bare Co(0001), surface Co atom (bonded to 9 Co, and to Si of the adsorbate; 0.1 Å below the adsorbate-free surface's top heavy atom) beside reacted Si(nPr)Cl3 (split into C3H7ClSi (on Co) and 2 × Cl (on Co)), coverage 1.19 per nm²; r²SCAN ΔSCF on r²SCAN+rVV10 geometries (remark: its lab check passed, but had no case like this; other products may be lower; about the mean of a spin-split line); Co 2p3/2 binding energy shift relative to the substrate peak 0.03 eV; initial-state Co 2p3/2 chemical shift referenced to the substrate signal -0.13 eV; Co 2p3/2 XPS shift due to final-state effects, measured from the substrate's own peak 0.16 eV
clean CoSi₂(111) with the surface stacking sequence Si/Co/Si, surface Co atom (bonded to 7 Si, and to B of the adsorbate; 0.4 Å below the adsorbate-free surface's top heavy atom) beside reacted BF3 (split into BF2 (on Co) and F (on Si)), coverage 0.91 × 10¹⁴ cm⁻²; PBEsol ΔSCF on r²SCAN+rVV10 geometries (remark: its lab check passed, but had no case like this; other products may be lower); Co 2p3/2 binding energy shift relative to the substrate peak 0.03 eV